Computed values

Formula, Case, Theory, Remark, ¹⁷O NMR quadrupolar coupling parameter C_Q [MHz]
amorphous InGaZnO4, "O atom (bonded to 2 In and 1 Ga; 3.38 Å from the defect) at an O vacancy with one H 2.2 Å away (charge -1; as H on metal; the missing O was bonded to 1 In, 1 Ga and 1 Zn; the metals nearest to the vacant site are In at 1.6 Å, Ga at 1.7 Å, Zn at 2.5 Å, Zn at 2.7 Å and Ga at 3.7 Å)", HSE06 on r2SCAN geometries, "such values missed their lab check; a learned potential made the glass; metals trap two of the electrons, and in HSE06 such forms are almost never as stable as charge +1", 5.97
a-In–Ga–Zn–O with cation ratio In:Ga:Zn = 1:2:1, "O atom (bonded to 1 In and 2 Ga; 3.73 Å from the defect) at an O vacancy (charge +2; the missing O was bonded to 1 In and 2 Ga; nearest metals Ga at 2.1 Å, Ga at 2.3 Å, In at 3.2 Å, In at 3.4 Å and Ga at 3.5 Å)", HSE06 on r2SCAN geometries, such values missed their lab check; a learned potential made the glass; the structure isn't a minimum in HSE06; includes a lasting rearrangement of the glass, 4.87
a-In–Ga–Zn–O with cation ratio In:Ga:Zn = 3:2:1, "O atom (bonded to 3 In and 1 Zn at 1.95 to 2.22 Å), quenched, defect-free, sample ID 8", LAK on r2SCAN geometries, such values missed their lab check; a learned potential made the glass, 2.06
a-In–Ga–Zn–O with cation ratio In:Ga:Zn = 1:4:1, "O atom (bonded to 2 Ga and 2 Zn; to 1 Ga and 2 Zn without the defect; 3.75 Å from the defect) at an O vacancy holding one H (charge +1; as H on metal; the missing O was bonded to 1 In, 1 Ga and 1 Zn; nearest metals Ga at 2.1 Å, Zn at 2.1 Å, In at 2.7 Å, Ga at 2.7 Å and Zn at 3.1 Å)", LAK on r2SCAN geometries, "such values missed their lab check; a learned potential made the glass; the sign means little, as η is near 1", -2.84